* PtNi3Ge2Si2 (Pm): DFT (PBE) shortest Pt–neighbor distance in the first coordination shell 2.475 Å, longest Pt bond length in the first coordination shell 2.926 Å